Simulation summary

TiAl (101) on top of SrMg2Sb2 (0001), fit 2 was studied in r²SCAN+rVV10 (remark: this method failed a lab check: work of separation), where its interfacial work of separation equals 1.34 J/m2.